Q: What does r2SCAN give for ordered Hf0.5Zr0.5In (space group P4/mmm)?
A: The states at Fermi level with spin-orbit coupling is 0.56 per eV per atom.